crystal & symmetry & system & method & remark & result \\
\hline
near-interface Ge dangling-bond defect backed by one Ge and two O in GeO2 on Ge(001) (model 2) & - & 1.1 Å into the amorphous GeO2 from interface 1, total charge +1, reaction: Ge-H + H on an anion → bare Ge + H2 & r²SCAN & one path at one site in one model; the bonds that change differ from those named; not checked against measurements & reactant-state energy measured from the separated neutral dangling bond, H2 in vacuum and a hole at the valence band maximum of germanium -1.24 eV; transition state (TS) energy with the noninteracting neutral dangling bond, H2 gas molecule and Ge valence-band-edge hole as the reference 0.18 eV; E_FS relative to isolated DB⁰ + H2(g) + h⁺ at the Ge VBM -0.31 eV \\
monoclinic ZrO2 & P21/c & carbon interstitial, charge +3, spin 1/2, about C1 symmetry, nucleus: O with 4 Zr at 2.10 to 2.32 Å, 2.48 Å from the atom with the most spin & HSE & this charge is never the stable one & principal component of A(¹⁷O) with the smallest absolute value -13.2 MHz; ¹⁷O HFC principal value A_ii (second largest in magnitude) -13.2 MHz; oxygen-17 hyperfine interaction tensor eigenvalue farthest from zero -30.6 MHz; core-polarisation term of the isotropic ¹⁷O HFCC 4.22 MHz \\
C-doped polar orthorhombic ZrO2 (Pca2₁) with C on 6.25% of cation sites & - & stress-free, one quasi-random Zr30C2O64 cell, uniform polarization reversal with oxygen crossing the cation planes, through Pbcm & HSE06 on r²SCAN+rVV10 geometries & not checked against measurements & activation barrier for ferroelectric switching 221.3 meV per formula unit \\
(0001) surface of β-Si3N4 terminated by OH (6.0 nm⁻²) and NH (6.0 nm⁻²) & - & etch step (*N)2(*NH)Si(OH) + HF(g) → (*N)(*NH)SiF(OH) + *NH (HF breaking the Si-N back bond (to *N)), 1.50 nm² cell & rev-vdW-DF2//r²SCAN+rVV10 & not checked against measurements; the surface is metastable, as it has a lower form & E_ads = E(surface + reactant) − E(surface) − E(reactant) -0.48 eV; product energy minus the sum of the isolated reactant energies 0.07 eV; reaction energy at the most favourable site found (product relative to separated reactants) -0.19 eV \\
Si(100)-(2×1) with the dangling bond of every dimer atom saturated by one F & - & C atom (in C5H5N; bonded to H, N and C, and to Si of the surface) of reacted pyridine (inserted into a surface Si-Si bond), coverage 0.85 per nm² & r²SCAN ΔSCF on r²SCAN+rVV10 geometries & not checked against measurements; other products may be lower & core-level C 1s binding-energy shift (relative to C bonded to H, N and C in gaseous pyridine) -0.08 eV; initial-state part of the C 1s shift (relative to C bonded to H, N and C in gaseous pyridine) 2.06 eV; final-state (screening) part of the C 1s shift (relative to C bonded to H, N and C in gaseous pyridine) -2.14 eV \\
diamond-cubic Ge & - & fluorine interstitial paired with tin on a lattice site, at the measured lattice, charge -1, atom: Sn with 1 F at 2.33 Å and 4 Ge at 2.58 to 2.62 Å, part of the defect & PBEsol ΔSCF on r²SCAN geometries & such values missed their lab check, which had only other elements; one k-point can split like atoms by about 0.3 eV & Sn 3d binding energy minus that of tin substituting for germanium in charge state 0 -0.31 eV \\
B2 on Si-terminated C54-TiSi2(111) & - & - & r²SCAN+rVV10//rev-vdW-DF2 & the same calculation in rev-vdW-DF2 missed its lab check & E_f (vs. BH3(g), H2(g)) -1.53 eV \\
gas-phase dissociation SiMe⁻ → Si + CH3⁻ & - & - & ωB97M-V//ωB97X-D3(BJ) & not checked against measurements & dissociation energy (T = 0 K) 3.68 eV \\
α-Al2O3 & - & vacancy on the aluminum sublattice paired with germanium at the aluminum position, charge +1, spin 3/2, about C3 symmetry, nucleus: O with 4 Al at 1.84 to 2.02 Å, 2.74 Å from the atom with the most spin, mean of 3 alike & r²SCAN on HSE06 geometries & a state with opposed spins is lower; the ground state is unsure; in a test radical the isotropic part was over 25% off the all-electron value & isotropic ¹⁷O hyperfine constant A_iso -1.15 MHz; anisotropic part b of the ¹⁷O hyperfine interaction (A∥ = a_iso + 2b) -1.45 MHz \\
dmbd adsorbed on Ru(10-11) & - & dmbd: 2,3-dimethylbutadiene & r²SCAN+rVV10//rev-vdW-DF2 & the same calculation in rev-vdW-DF2 missed its lab check on binding energies & Gibbs free energy change on adsorption (harmonic) at 200 °C and 10 Pa -1.77 eV; Gibbs free energy change on adsorption (harmonic) at 300 °C and 10 Pa -1.48 eV; Gibbs free energy change on adsorption (harmonic) at 400 °C and 10 Pa -1.19 eV \\
amorphous InGaZnO4 & - & O atom (bonded to 3 In and 1 Ga at 1.99 to 2.35 Å), defect-free, quenched sample 7 & r²SCAN with semicore states & such values missed their lab check; a learned potential made the glass & ¹⁷O quadrupole coupling C_Q (eQV_zz/h) 3.43 MHz \\
bond scission of adsorbed SiHCl2 that gives SiCl2* and H* on molybdenum (110) & - & - & optB88-vdW//rev-vdW-DF2 & the same calculation in rev-vdW-DF2 missed its lab check; further bonds break past the saddle & activation energy (E_a) relative to the adsorbed reactant state 0.14 eV \\